First-principles data

Q: What does ωB97M-V/SMD//B3LYP-D4 give for the aqueous cleavage of the Si-N bond of Si(NHSiH3)(NH2)2-NHSiH3 (a cluster model of silicon nitride) by water (3 further explicit waters, in pure water, associative path) (remark: this method missed its lab check)?
A: The G(INT3, adduct) − G(separated reactants) at 25 °C is 44.6 kJ/mol.

Task: estimate the ωB97M-V/C-PCM//B3LYP-D4 result for the breaking of the Si-N bond by F⁻(aq) in silicon nitride modeled as the cluster SiF3-NHSiH3 (4 additional explicit water molecules, 1 M etchant, associative mechanism) (remark: this method missed its lab check).
Answer: G(INT3, adduct) − G(separated reactants) at 25 °C -59.1 kJ/mol, fourth transition-state free energy with respect to infinitely separated reactants (silicon–nitrogen bond cleavage, 25 °C) -39.8 kJ/mol and G(product complex) − G(separated reactants) at 25 °C -58.2 kJ/mol

Q: What does ωB97M-V/C-PCM//B3LYP-D4 give for the aqueous cleavage of the Si-N bond of Si(OPO(OH)2)(OH)2-NHSiH3 (a cluster model of nitride in phosphoric acid) by HF with H3PO4 (3 further explicit waters, etchant at 1 mol/L, its parts already together, associative path) (remark: this method missed its lab check)?
A: The G(INT3, adduct) − G(separated reactants) at 25 °C is -34.6 kJ/mol, the fourth transition-state free energy with respect to infinitely separated reactants (silicon–nitrogen bond cleavage, 25 °C) is 8.2 kJ/mol and the G(product complex) − G(separated reactants) at 25 °C is -88.0 kJ/mol.

Task: estimate the ωB97M-V/SMD//B3LYP-D4 result for HF2⁻-induced splitting of InCl2(H2O)-OIn(OH)2(H2O) (In2O3 model cluster) at its In–O bond under aqueous conditions (3 additional explicit water molecules, 1 M etchant, pathway in which the metal first binds the incoming group) (remark: this method missed its lab check; includes the metal's uptake of water; the metal may hold too few waters; forms with a further bridge, which can be much lower, were left out).
Answer: Gibbs free energy at 25 °C of the 3rd intermediate (bond uncleaved, newly coordinated non-aqua ligand on the metal) minus that of the isolated reactants -48.2 kJ/mol, G(TS4) − G(separated reactants) for In–O cleavage with H transfer at 25 °C -44.3 kJ/mol and G(product complex) − G(separated reactants) at 25 °C -54.3 kJ/mol

Task: estimate the LC-ωPBE-D3(BJ)/SMD//B3LYP-D4 result for the aqueous cleavage of the Si-Si bond of SiH(NH2)2-SiH3 (a cluster model of silicon-rich nitride) by water (pure water, 3 explicit water molecules added, via the associative pathway) (remark: this method missed its lab check).
Answer: G(INT3, adduct) − G(separated reactants) at 25 °C -23.3 kJ/mol, Gibbs energy of the fourth transition state relative to the separated reactants (Si-Si breaks, 25 °C) 16.1 kJ/mol, G(INT4) − G(separated reactants), bond broken, new group on the center, 25 °C -18.1 kJ/mol, free energy ΔG at 25 °C of transition state 5 (transfer of hydrogen) relative to the free reactants -13.6 kJ/mol and G(product complex) − G(separated reactants) at 25 °C -119.0 kJ/mol